DFT results

| formula | space group | system | functional | remark | result |
|---|---|---|---|---|---|
| SiF₃N(CH₃)₂(a) → N(CH₃)₂(a) + SiF₃(a) on the Si-terminated (111) surface of TiSi₂ with the C54 structure | - | - | harmonic transition-state theory on optB88-vdW//rev-vdW-DF2 | the same calculation in rev-vdW-DF2 missed its lab check on barriers; the barrier may be too low, as DFT didn't follow the whole path; DFT didn't follow the whole path | log10 of the forward rate constant in s⁻¹ at 200 °C 5.1; log10 of the forward rate constant in s⁻¹ at 300 °C 6.2; log10 of the forward rate constant in s⁻¹ at 400 °C 7.0; log10(k_rev/s⁻¹) at 300 °C, per site at unit coverages 4.9; log10 of the fraction of gas-phase collisions with the surface that lead to reaction at 300 °C -5.7 |
| a-SiO₂ slab with 4.1 surface OH per nm² | - | (diethylamino)trimethylsilane adsorbed, 1.45 nm² cell | transition-state theory on r²SCAN+rVV10 | not checked against measurements; one patch of a glass that a learned potential made; the slab has a lower form | Arrhenius activation energy E_a,des for desorption of the intact molecule, T = 250 °C 0.98 eV; base-10 logarithm of the Arrhenius A factor for non-dissociative desorption in s⁻¹ at 250 °C 18.8; common logarithm of k_des in s⁻¹ for the molecularly adsorbed species leaving intact at 150 °C 7.2; common logarithm of k_des in s⁻¹ for the molecularly adsorbed species leaving intact at 250 °C 9.4; common logarithm of k_des in s⁻¹ for the molecularly adsorbed species leaving intact at 350 °C 10.9; common logarithm of k_des in s⁻¹ for the molecularly adsorbed species leaving intact at 450 °C 12.0 |
| molybdenum (Mo) | Im3̄m, no. 229 | solute element Ru at the (110)-oriented free surface, unreconstructed, with the step along [1-11], on the vicinal (5 4 -1) surface with terraces 11.5 Å wide, one Ru per 8.1 Å of step, with Ru in place of a top-layer Mo atom in the terrace's middle | DFT (PBEsol) | - | Ru magnetic moment 0.0 μ_B |
| amorphous InGaZnO₄ generated with a cooling rate of 270 K/ps | - | O atom (bonded to 2 In and 1 Ga; 3.09 Å from the defect) at an O vacancy holding two H (charge +2; as one H on metal and a hydroxyl; the missing O was bonded to 2 In, 1 Ga and 1 Zn; nearest metals Ga at 1.7 Å, Zn at 2.2 Å, In at 2.3 Å, In at 2.3 Å and In at 3.7 Å) | LAK on r²SCAN geometries | such values missed their lab check; a learned potential made the glass | ¹⁷O C_Q 3.89 MHz |
| removal of one chlorine atom from an isolated TeO₂Cl₂ molecule to leave TeO₂Cl | - | - | CCSD(T)//ωB97X-D3(BJ) | not checked against measurements | 0 K bond dissociation energy 2.42 eV |
| monoclinic hafnium(IV) oxide | - | S_O center, on the 4e site with 3 Hf + 1 O neighbours at a mean 2.19 Å | hybrid DFT (HSE06) | the host's gap may be too narrow | charge-state transition level (+4/+2) referenced to the VBM 1.50 eV; charge-state transition level (+4/+2) under the CBM 4.18 eV; charge-state transition level (+2/0) referenced to the VBM 2.01 eV; charge-state transition level (+2/0) under the CBM 3.67 eV |
| Cl-covered Ru(0001) at a coverage of 15.9 Cl atoms/nm², starting from the clean surface | - | 0.76 nm² cell | RPBE//r²SCAN+rVV10 | a rebuilt layer, which a real surface needn't reach; r2SCAN+rVV10 missed its lab check on level shifts | work function 6.43 eV; work-function difference, modified minus unmodified surface 1.64 eV |
| clean GaN(11-20) | - | reaction Mg(C5H5)2(g) → MgC5H5* + C5H5* (dissociative adsorption; MgC5H5 goes to the Ga atom and C5H5 to the N atom) at two top atoms that surface each other across a trough (bare Ga and bare N), 1.14 nm² cell | r²SCAN+rVV10 | crowded by its periodic images; the saddle covers only a later part of the step | Bader net atomic charge on the reacting N atom, transition state -1.39 e; Bader net atomic charge on the reacting Ga atom, transition state 1.53 e; Bader net atomic charge on the reacting Mg atom, transition state 1.70 e |
| diamond-cubic germanium | Fd3̄m, no. 227 | Si_Ge center | r²SCAN with HSE06 band edges | this method missed its lab check | stable dopant charge state q (the only one) 0.00 e |
| gaseous HfI4 | - | name: hafnium tetraiodide | CCSD(T)//ωB97X-D3(BJ) | not checked against measurements | first vertical ionization energy 9.46 eV; AIE 9.36 eV; EA_adiab 1.55 eV |
| bond scission of adsorbed ZnCl₂ that gives ZnCl* and Cl* on nickel (111) | - | - | harmonic transition-state theory on r²SCAN+rVV10//rev-vdW-DF2 | the same calculation in rev-vdW-DF2 missed its lab check on barriers | log10 of the forward rate constant in s⁻¹ at 200 °C 12.0; log10 of the forward rate constant in s⁻¹ at 300 °C 12.1; log10 of the forward rate constant in s⁻¹ at 400 °C 12.1; log10(k_rev/s⁻¹) at 300 °C, per site at unit coverages 8.0; log10 of the fraction of gas-phase collisions with the surface that lead to reaction at 300 °C 0.0 |
| wurtzite-structure AlN containing 25 at.% magnesium and 12.5 at.% tantalum relative to total cations | - | (0001) film at -2% biaxial strain, one quasi-random Al30Mg12Ta6N48 cell | r²SCAN+rVV10 | this method missed its lab check | electronic dielectric constant in the basal plane 4.74; high-frequency relative permittivity ε_∞ along c 5.09 |
| gas-phase dissociative electron attachment e⁻ + V(NEtMe)4 → V(NEtMe)3 + NEtMe⁻ | - | - | r²SCAN-D4//ωB97X-D3(BJ) | not checked against measurements | thermochemical reaction threshold ΔE(0 K) 2.43 eV |
| bare rutile TiO2(110) | - | surface O atom (bonded to 2 Ti, and to Si of the adsorbate; 0.1 Å above the adsorbate-free surface's top heavy atom) beside the adsorbed product of the step SiMe3(NMe2) → SiMe3* + NMe2*, coverage 0.87 per nm² | r²SCAN+rVV10 | the product may have lower forms | O–Ti bond length 2.04 angstrom; surface–adsorbate O–Si bond length 1.69 angstrom |
| the aqueous equilibrium [VO(OH)3] + H4SiO4 ⇌ [VO(H3SiO4)(OH)2] + H2O | - | ligand, in any protonation state: silicate | PBE0-D3(BJ)/SMD//B3LYP-D4 with 12 explicit outer waters | not checked against measurements, and ωB97M-V/SMD's mean absolute error on binding constants is 1.8 log units | common logarithm of the reaction equilibrium constant at 25 °C 2.7 |
| gas-phase dissociation SiH3(iPr-amd)⁻ → SiH2(iPr-amd) + H⁻ | - | iPr-amd: N,N'-diisopropylacetamidinato | ωB97M-V//ωB97X-D3(BJ) | not checked against measurements; the ion is at best metastable; a dipole-bound anion wouldn't show in this basis | 0 K dissociation energy 2.21 eV |